- CaZnOSe (space group No. 186): DFT (r2SCAN) (remark: signs depend on the cell's orientation) piezoelectric strain coefficient (d15) 16.9 pC/N, piezoelectric strain coefficient (d31) 5.4 pC/N, piezoelectric strain coefficient (d33) -7.8 pC/N
- CdZnO2 (space group Pna21): DFT (r2SCAN) (remark: signs depend on the cell's orientation) piezoelectric strain coefficient (d15) -21.5 pC/N, piezoelectric strain coefficient (d24) -18.7 pC/N, piezoelectric strain coefficient (d31) -9.4 pC/N, piezoelectric strain coefficient (d32) -12.9 pC/N, piezoelectric strain coefficient (d33) 23.8 pC/N
- Ga2Se2S (space group No. 9): DFT (r2SCAN) (remark: signs depend on the cell's orientation) piezoelectric strain coefficient (d11) 3.3 pC/N, piezoelectric strain coefficient (d12) 3.0 pC/N, piezoelectric strain coefficient (d13) -2.7 pC/N, piezoelectric strain coefficient (d15) 2.9 pC/N, piezoelectric strain coefficient (d24) 4.6 pC/N, piezoelectric strain coefficient (d26) 0.1 pC/N
- Ti3V2W(PO4)6 (space group No. 146): r2SCAN+U and HSE06 (remark: signs depend on the cell's orientation) piezoelectric strain coefficient (d11) 0.4 pC/N, piezoelectric strain coefficient (d14) 0.8 pC/N, piezoelectric strain coefficient (d15) 0.4 pC/N, piezoelectric strain coefficient (d22) 0.0 pC/N, piezoelectric strain coefficient (d31) -0.2 pC/N, piezoelectric strain coefficient (d33) 0.8 pC/N
- ordered ZnTe0.25Se0.75 (space group No. 215): r2SCAN+rVV10 and r2SCAN (remark: signs depend on the cell's orientation) piezoelectric strain coefficient (d14) -0.2 pC/N
- ZnO (space group P63mc): DFT (r2SCAN) (remark: signs depend on the cell's orientation) piezoelectric strain coefficient (d15) -13.9 pC/N, piezoelectric strain coefficient (d31) -4.1 pC/N, piezoelectric strain coefficient (d33) 8.3 pC/N
- Rb6HgS4 (space group No. 186): r2SCAN+rVV10 and r2SCAN (remark: signs depend on the cell's orientation) piezoelectric strain coefficient (d15) 4.0 pC/N, piezoelectric strain coefficient (d31) 10.9 pC/N, piezoelectric strain coefficient (d33) -29.3 pC/N
- IrAsS (space group No. 29): DFT (r2SCAN) (remark: signs depend on the cell's orientation) piezoelectric strain coefficient (d15) -0.8 pC/N, piezoelectric strain coefficient (d24) 0.4 pC/N, piezoelectric strain coefficient (d31) -0.1 pC/N, piezoelectric strain coefficient (d32) 0.4 pC/N, piezoelectric strain coefficient (d33) 0.2 pC/N
- Ca8N4Se (space group F-43m): DFT (r2SCAN) (remark: signs depend on the cell's orientation) piezoelectric strain coefficient (d14) -24.8 pC/N
- MnCr2SnO6 (space group No. 146): r2SCAN+U and HSE06 (remark: signs depend on the cell's orientation) piezoelectric strain coefficient (d11) -0.9 pC/N, piezoelectric strain coefficient (d14) 0.7 pC/N, piezoelectric strain coefficient (d15) -1.5 pC/N, piezoelectric strain coefficient (d22) -1.2 pC/N, piezoelectric strain coefficient (d31) -1.4 pC/N, piezoelectric strain coefficient (d33) 4.8 pC/N
- Tl3V5O14 (space group No. 157): DFT (r2SCAN) (remark: signs depend on the cell's orientation) piezoelectric strain coefficient (d11) -3.9 pC/N, piezoelectric strain coefficient (d15) 42.5 pC/N, piezoelectric strain coefficient (d31) -0.1 pC/N, piezoelectric strain coefficient (d33) 14.5 pC/N
- Ti2FeNiSb2 (space group No. 160): DFT (r2SCAN) (remark: signs depend on the cell's orientation) piezoelectric strain coefficient (d15) 9.9 pC/N, piezoelectric strain coefficient (d22) 8.7 pC/N, piezoelectric strain coefficient (d31) 4.4 pC/N, piezoelectric strain coefficient (d33) -7.5 pC/N
- AlSe (space group No. 187): r2SCAN+rVV10 and r2SCAN (remark: signs depend on the cell's orientation) piezoelectric strain coefficient (d22) 1.3 pC/N
- SrPtTeO6 (space group No. 149): DFT (r2SCAN) (remark: signs depend on the cell's orientation) piezoelectric strain coefficient (d14) -2.8 pC/N, piezoelectric strain coefficient (d22) -2.5 pC/N
- SrCa2WO6 (space group No. 146): DFT (r2SCAN) (remark: signs depend on the cell's orientation) piezoelectric strain coefficient (d11) -0.1 pC/N, piezoelectric strain coefficient (d14) 3.8 pC/N, piezoelectric strain coefficient (d15) -11.9 pC/N, piezoelectric strain coefficient (d22) -1.9 pC/N, piezoelectric strain coefficient (d31) 0.4 pC/N, piezoelectric strain coefficient (d33) -6.0 pC/N
- Ca4Ru6O19 (space group No. 197): r2SCAN and HSE06 (remark: signs depend on the cell's orientation) piezoelectric strain coefficient (d14) -25.9 pC/N
- Gd3CuSnS7 (space group No. 173): r2SCAN and HSE06 (remark: signs depend on the cell's orientation) piezoelectric strain coefficient (d14) 1.9 pC/N, piezoelectric strain coefficient (d15) 5.3 pC/N, piezoelectric strain coefficient (d31) 9.6 pC/N, piezoelectric strain coefficient (d33) -27.3 pC/N
- BeCN2 (space group No. 119): DFT (r2SCAN) (remark: signs depend on the cell's orientation) piezoelectric strain coefficient (d15) -6.0 pC/N, piezoelectric strain coefficient (d31) 2.1 pC/N
- ZnZrNb2O8 (space group P2): DFT (r2SCAN) (remark: signs depend on the cell's orientation) piezoelectric strain coefficient (d14) -13.6 pC/N, piezoelectric strain coefficient (d16) -40.6 pC/N, piezoelectric strain coefficient (d21) 0.3 pC/N, piezoelectric strain coefficient (d22) -4.6 pC/N, piezoelectric strain coefficient (d23) 0.2 pC/N, piezoelectric strain coefficient (d25) -10.8 pC/N
- MgAl2Te3Se (space group No. 1): r2SCAN+rVV10 and r2SCAN (remark: signs depend on the cell's orientation) piezoelectric strain coefficient (d11) 0.3 pC/N, piezoelectric strain coefficient (d12) 0.1 pC/N, piezoelectric strain coefficient (d13) -0.3 pC/N, piezoelectric strain coefficient (d14) -3.9 pC/N, piezoelectric strain coefficient (d15) 0.2 pC/N, piezoelectric strain coefficient (d16) 0.2 pC/N
- Sr2GaAlS5 (space group No. 36): DFT (r2SCAN) (remark: signs depend on the cell's orientation) piezoelectric strain coefficient (d15) -4.0 pC/N, piezoelectric strain coefficient (d24) 8.9 pC/N, piezoelectric strain coefficient (d31) -2.3 pC/N, piezoelectric strain coefficient (d32) 6.2 pC/N, piezoelectric strain coefficient (d33) 2.7 pC/N
- ordered Cd0.25Zn0.75Se (space group No. 38): r2SCAN+rVV10 and r2SCAN (remark: signs depend on the cell's orientation) piezoelectric strain coefficient (d15) -3.3 pC/N, piezoelectric strain coefficient (d24) 2.8 pC/N, piezoelectric strain coefficient (d31) -1.0 pC/N, piezoelectric strain coefficient (d32) 1.4 pC/N, piezoelectric strain coefficient (d33) -0.6 pC/N
- Ag2SiTe3 (space group Cmc21): r2SCAN+rVV10 and r2SCAN (remark: signs depend on the cell's orientation) piezoelectric strain coefficient (d15) -4.4 pC/N, piezoelectric strain coefficient (d24) -4.4 pC/N, piezoelectric strain coefficient (d31) 2.5 pC/N, piezoelectric strain coefficient (d32) -2.9 pC/N, piezoelectric strain coefficient (d33) -1.3 pC/N
- ordered Hg0.5Zn0.5Se (space group No. 31): r2SCAN+rVV10 and r2SCAN (remark: signs depend on the cell's orientation) piezoelectric strain coefficient (d15) 7.9 pC/N, piezoelectric strain coefficient (d24) -10.6 pC/N, piezoelectric strain coefficient (d31) 5.7 pC/N, piezoelectric strain coefficient (d32) -2.5 pC/N, piezoelectric strain coefficient (d33) -3.0 pC/N
- Hg3AsSe4I (space group No. 186): r2SCAN+rVV10 and r2SCAN (remark: signs depend on the cell's orientation) piezoelectric strain coefficient (d15) -6.0 pC/N, piezoelectric strain coefficient (d31) -1.9 pC/N, piezoelectric strain coefficient (d33) 9.5 pC/N
- WOCl4 (space group I4): r2SCAN+rVV10 and r2SCAN (remark: signs depend on the cell's orientation) piezoelectric strain coefficient (d14) -0.5 pC/N, piezoelectric strain coefficient (d15) 3.1 pC/N, piezoelectric strain coefficient (d31) -6.0 pC/N, piezoelectric strain coefficient (d33) 21.5 pC/N
- Sr4Zr4O11 (space group No. 6): DFT (r2SCAN) (remark: signs depend on the cell's orientation) piezoelectric strain coefficient (d31) 0.4 pC/N, piezoelectric strain coefficient (d32) -2.4 pC/N, piezoelectric strain coefficient (d33) 4.6 pC/N, piezoelectric strain coefficient (d35) -8.8 pC/N
- Cs2Hg3I8·H2O (space group Cm): r2SCAN+rVV10 and r2SCAN (remark: signs depend on the cell's orientation) piezoelectric strain coefficient (d31) 1.1 pC/N, piezoelectric strain coefficient (d32) -4.6 pC/N, piezoelectric strain coefficient (d33) 7.0 pC/N, piezoelectric strain coefficient (d35) 0.6 pC/N
- MgTiRhAl (space group F-43m): DFT (r2SCAN) (remark: signs depend on the cell's orientation) piezoelectric strain coefficient (d14) -2.6 pC/N
- wurtzite BeS (space group No. 186): DFT (r2SCAN) (remark: signs depend on the cell's orientation) piezoelectric strain coefficient (d15) 1.5 pC/N, piezoelectric strain coefficient (d31) 0.6 pC/N, piezoelectric strain coefficient (d33) -1.6 pC/N
- epsilon-InSe: r2SCAN+rVV10 and r2SCAN (remark: signs depend on the cell's orientation) piezoelectric strain coefficient (d22) 0.1 pC/N
- LiClO4·3H2O (space group No. 186): r2SCAN+rVV10 and r2SCAN (remark: signs depend on the cell's orientation) piezoelectric strain coefficient (d15) -0.1 pC/N, piezoelectric strain coefficient (d31) 0.4 pC/N, piezoelectric strain coefficient (d33) 3.6 pC/N